First-principles data

GaN (10-10) surface, otherwise clean, reaction Ga(CH3)3(g) + NH2* → NH(Ga(CH3)2)* + CH4(g) (exchange with a surface group; the two bonds swap partners) at a surface Ga atom, a neighbouring N bears H, 1.32 nm² cell by HSE06-D3(BJ)//r2SCAN+rVV10 (remark: not checked against measurements; a higher saddle may lie on the way; the saddle covers only a later part of the step; the saddle covers only part of the step) -> Eb,rev referenced to the adsorbed products 0.35 eV
the reaction CH3CH(CH3)OH* → CH3CH(CH2)OH* + H* on Ru(0001) precovered with 1.9 chd per nm², 1.59 nm² cell, chd: 1,3-cyclohexadiene by RPBE//rev-vdW-DF2 (remark: the clean surface's cell may differ in width) -> ETS(covered) − ETS(clean), both relative to the gas phase 0.53 eV
Si-H bond of SiH2(NH2)-H, a model cluster for hydrogen-rich nitride or polysilazane, oxidized by aqueous HO2⁻, 3 further explicit waters, etchant at 1 mol/L, multistep oxidation by ωB97M-V/C-PCM//B3LYP-D4 (remark: this method missed its lab check; no saddle was found, so a constrained structure stands in for it) -> G_rel of the 1st TS (forming Si–O bond, 25 °C, zero at separated reactants) 32.4 kJ mol⁻¹
polar orthorhombic (Pca21) HfO2 with Ba on 6.25% of the cation sites and W on 6.25% of the cation sites, stress-free, one quasi-random Hf28Ba2W2O64 cell, uniform polarization reversal with the polar and spacer layers swapping roles by r2SCAN+rVV10 (remark: not checked against measurements; another path to the same state is lower) -> polarization switching barrier 40.4 meV per formula unit
Ge(100)-2×1 with the dangling bond of every dimer atom saturated by one Br, etch step (*Ge)2GeBr2 + H2O(g) → (*Ge)GeBr2(OH) + *GeH (H2O breaking the Ge-Ge back bond; once the site has reacted with 1 Br2), 1.28 nm² cell by r2SCAN+rVV10 (remark: this method missed its lab check on barriers; a higher saddle may lie on the way; includes the strain of a crowded layer; one ligand starts as a bridge to another atom; other bonds change too; the saddle covers only a later part of the step) -> forward barrier from the adsorbed state 0.56 eV, TS energy relative to isolated reactants 0.21 eV, overall forward barrier (maximum energy rise between any two states in reaction order) 0.56 eV
transition state of the gas-phase ligand exchange Sc(MeCp)3 + Al(CH3)3 → Sc(MeCp)2(CH3) + Al(MeCp)(CH3)2, singlet path, step 1 of 2 by ωB97X-D3(BJ) -> distance between the Al and C atoms that become bonded in the reaction 2.60 Å, Mayer bond order of the Al–C bond formed in the reaction 0.25
AlH(CH3)2* → Al(CH3)2* + H* on Cl-precovered, Al-terminated Al3Ta(110) (8.6 Cl/nm²), 1.4 nm² cell by r2SCAN+rVV10//rev-vdW-DF2 (remark: the same calculation in rev-vdW-DF2 missed its lab check on clean surfaces' barriers; the layer has a lower arrangement that the search missed; the surface itself rearranges; counts from the reactant's rearranged layer; may include a further rebuilding of the surface; the barrier may be too low, as DFT didn't follow the whole path) -> apparent activation energy relative to the gas-phase reactant -1.32 eV
amorphous In2O3, O atom (bonded to 4 In at 2.00 to 2.53 Å), defect-free, quenched sample 6 by r2SCAN (remark: such values missed their lab check; a learned potential made the glass) -> NQCC C_Q for ¹⁷O 3.75 MHz, electric field gradient asymmetry parameter 0.24
Ir(CO)3* on CH3C-precovered Ir(111), 6.2 CH3C nm⁻², 1.61 nm² cell by r2SCAN+rVV10//rev-vdW-DF2 (remark: the same calculation in rev-vdW-DF2 missed its lab check on clean surfaces) -> formation energy relative to Ir(s), CH4(g), H2O(g) and H2(g) 4.87 eV
Pt(C10H12N2O8)²⁻ (aq), square planar, singlet, ligand bound by 2 amine N and 2 carboxyl O; ligand, in any protonation state: ethylenediaminetetraacetate by B3LYP-D4/C-PCM with no outer waters -> ZPE 625.9 kJ mol⁻¹, platinum coordination number (CN) 4
fluorite CaF2, interstitial H (H_i), net spin 0 μB at charge +1 and 1 μB at charge 0 by DD-r2SCAN (remark: one charge is never the lowest (negative U); from an extrapolated curve; such values missed their lab check) -> relaxation energy in charge state 0, from the equilibrium geometry of charge state +1 7.38 eV
H–Si(100)(2×1) with one Si–H bond per dimer atom, C atom (in C8H18N2Ni; bonded to 3 H and C; C-C 1.50 Å) of the adsorbed product of the step Si-H* + Ni(iPr-amd)2 → Si-Ni(iPr-amd)* + HiPr-amd (iPr-amd = N,N'-diisopropylacetamidinato), coverage 0.85 per nm² by HSE06 ΔSCF on r2SCAN+rVV10 geometries (remark: not checked against measurements; the product may have lower forms) -> ΔEB(C 1s) relative to C bound to 4 H in CH4(g) -0.31 eV